First-principles data

Q: What does optB88-vdW//rev-vdW-DF2 give for the reaction Ta(NH2)Cp2* → TaCp2(NH)* + H* on N-terminated ε-TaN(10-11) (remark: the same calculation in rev-vdW-DF2 missed its lab check)?
A: The intrinsic activation energy of the surface step, from the adsorbed reactant is 1.20 eV.

Q: What does RPBE//rev-vdW-DF2 give for the surface reaction CH2C(C)OH_ads → CHC(C)OH_ads + H_ads on single-crystal Ir(100)?
A: The intrinsic activation energy of the surface step, from the adsorbed reactant is 0.61 eV.

Task: estimate the RPBE//rev-vdW-DF2 result for the reaction SiH2I2* → SiH2I* + I* on Co/Si-terminated CoSi2(110) (remark: it probably has a faster way to split).
Answer: intrinsic activation energy of the surface step, from the adsorbed reactant 0.34 eV and energy of the activated complex relative to the reactant in the gas phase 0.37 eV

Q: What does optB88-vdW//rev-vdW-DF2 give for N2O* → NO* + N* on Rh(111) precovered with 3.0 PF3/nm² (A = 1.01 nm²) (remark: the same calculation in rev-vdW-DF2 missed its lab check on clean surfaces' barriers; the saddle is mainly another motion than the bond's breaking)?
A: The intrinsic activation energy of the surface step, from the adsorbed reactant is 0.18 eV, the transition-state energy relative to the separately adsorbed products is 2.00 eV, the energy of the activated complex relative to the reactant in the gas phase is -0.39 eV and the ΔEa,app (covered − clean), with gas-phase reference states is -0.01 eV.

Task: estimate the optB88-vdW//rev-vdW-DF2 result for the dissociation of adsorbed Al(C2H5)3 into adsorbed Al(C2H5)2 and C2H5 on Al-terminated RuAl(100) with 11.2 preadsorbed F atoms per nm² (A = 1.07 nm²) (remark: the same calculation in rev-vdW-DF2 missed its lab check on clean surfaces' barriers; the layer rearranges into a higher form than its reference, and a lower one may exist; it may split as it lands).
Answer: intrinsic activation energy of the surface step, from the adsorbed reactant 0.06 eV

Q: What does r2SCAN+rVV10//rev-vdW-DF2 give for the reaction HCOOH* → HCOO* + H* on Ru(0001) precovered with 2.9 PF3 per nm² (1.02 nm² cell) (remark: the same calculation in rev-vdW-DF2 missed its lab check on clean surfaces' barriers)?
A: The intrinsic activation energy of the surface step, from the adsorbed reactant is 0.36 eV, the transition-state energy relative to the separately adsorbed products is 1.48 eV and the ΔEa,app (covered − clean), with gas-phase reference states is -0.08 eV.

Task: estimate the r2SCAN+rVV10//rev-vdW-DF2 result for MoO(CH2CHCH2)* dissociation into MoO* and CH2CHCH2* on Mo(111) (remark: the same calculation in rev-vdW-DF2 missed its lab check; DFT didn't follow the whole path).
Answer: intrinsic activation energy of the surface step, from the adsorbed reactant 0.69 eV

Q: What does RPBE//rev-vdW-DF2 give for the reaction SiH3Br* → SiH2Br* + H* on Si-terminated HfSi(210) (axes b < c < a) (remark: it probably has a faster way to split)?
A: The intrinsic activation energy of the surface step, from the adsorbed reactant is 0.31 eV and the energy of the activated complex relative to the reactant in the gas phase is -0.51 eV.

Q: What does optB88-vdW//rev-vdW-DF2 give for splitting of chemisorbed MoOBr4 into adsorbed MoOBr3 and a bromine adatom on Si-terminated Mo5Si3(110) (remark: the same calculation in rev-vdW-DF2 missed its lab check)?
A: The intrinsic activation energy of the surface step, from the adsorbed reactant is 0.08 eV and the energy of the activated complex relative to the reactant in the gas phase is -3.68 eV.

Q: What does rev-vdW-DF2 give for the reaction CoCp(CO)2* → Co(cyclo[CCHCHCHCH])(CO)2* + H* on Co/Si-terminated CoSi(100) precovered with 5.1 CH3 per nm² (1.56 nm² cell) (remark: this method missed its lab check on clean surfaces' barriers)?
A: The intrinsic activation energy of the surface step, from the adsorbed reactant is 0.20 eV, the energy of the activated complex relative to the reactant in the gas phase is -1.56 eV and the ΔEa,app (covered − clean), with gas-phase reference states is 0.55 eV.

Q: What does rev-vdW-DF2 give for the reaction Cu(P(CH3)3)(acac)* → Cu(CH3C(O)CHC(CH2)O)(P(CH3)3)* + H* on Al-terminated θ-CuAl2(001) precovered with 21.9 Cu per nm² (1.83 nm² cell, acac: acetylacetonate) (remark: this method missed its lab check on clean surfaces' barriers; the surface itself rearranges; a bond is so stretched that an adsorbate may be little more than its pieces; the layer rearranges into a lower form than its reference; an adsorbed state may be short-lived; it may split as it lands; counts from the reactant's rearranged layer; the top may be too high, as its layer is in a higher form than the reactant's; the layer is metastable)?
A: The intrinsic activation energy of the surface step, from the adsorbed reactant is 1.06 eV.

Q: What does optB88-vdW//rev-vdW-DF2 give for the reaction W(CH3)6* → W(CH2)(CH3)5* + H* on Si-terminated tetragonal WSi2(112) precovered with 7.2 H per nm² (1.24 nm² cell) (remark: the same calculation in rev-vdW-DF2 missed its lab check on clean surfaces' barriers; only an estimate, as no saddle converged)?
A: The intrinsic activation energy of the surface step, from the adsorbed reactant is 0.83 eV.

Q: What does rev-vdW-DF2 give for dissociation of adsorbed Si3H8 into SiH3SiHSiH3* and H* on Si-terminated MoSi2(112) (tetragonal phase) bearing 1.8 C6H6 per nm² (A = 1.65 nm²) (remark: this method missed its lab check on clean surfaces' barriers)?
A: The intrinsic activation energy of the surface step, from the adsorbed reactant is 0.63 eV and the energy of the activated complex relative to the reactant in the gas phase is -0.06 eV.

Q: What does r2SCAN+rVV10//rev-vdW-DF2 give for the reaction AlH2(Cp)* → AlH(Cp)* + H* on Al-terminated D023-ZrAl3(110) (remark: the same calculation in rev-vdW-DF2 missed its lab check)?
A: The intrinsic activation energy of the surface step, from the adsorbed reactant is 0.43 eV and the energy of the activated complex relative to the reactant in the gas phase is -2.24 eV.

Q: What does r2SCAN+rVV10//rev-vdW-DF2 give for the dissociation of adsorbed SiH3CH3 into adsorbed CH3 and SiH3 on Si-terminated Mo3Si(110) with 5.9 preadsorbed I atoms per nm² (A = 1.35 nm²) (remark: the same calculation in rev-vdW-DF2 missed its lab check on clean surfaces' barriers; the layer rearranges into a higher form than its reference, and a lower one may exist)?
A: The intrinsic activation energy of the surface step, from the adsorbed reactant is 1.54 eV and the energy of the activated complex relative to the reactant in the gas phase is 1.31 eV.

Q: What does optB88-vdW//rev-vdW-DF2 give for I transfer from adsorbed SiI3 to the Si/Ti-terminated C54-TiSi2(131) surface (unit cell with a < b < c) to give SiI2* and I* (remark: the same calculation in rev-vdW-DF2 missed its lab check)?
A: The intrinsic activation energy of the surface step, from the adsorbed reactant is 0.02 eV.